compound & space group & theory & result \\
\hline
Cs2MnF4 (cesium manganese fluoride) & #139 & r²SCAN+U & square root of the per-axis mean-square displacement (MSD) of Cs at 0 K 0.045 Å; square root of the per-axis mean-square displacement (MSD) of Mn at 0 K 0.045 Å; square root of the per-axis mean-square displacement (MSD) of F at 0 K 0.071 Å \\
HfMn2 intermetallic & #194 & DFT-r2SCAN & square root of the per-axis mean-square displacement (MSD) of Hf at 0 K 0.030 Å; square root of the per-axis mean-square displacement (MSD) of Mn at 0 K 0.040 Å \\
AlF3 (aluminum fluoride) & #204 & DFT-r2SCAN & square root of the per-axis mean-square displacement (MSD) of Al at 0 K 0.042 Å; square root of the per-axis mean-square displacement (MSD) of F at 0 K 0.058 Å \\
Ba2Bi2O2S3 & #12 & r²SCAN+rVV10 & square root of the per-axis mean-square displacement (MSD) of Ba at 0 K 0.038 Å; square root of the per-axis mean-square displacement (MSD) of Bi at 0 K 0.035 Å; square root of the per-axis mean-square displacement (MSD) of O at 0 K 0.060 Å; square root of the per-axis mean-square displacement (MSD) of S at 0 K 0.059 Å \\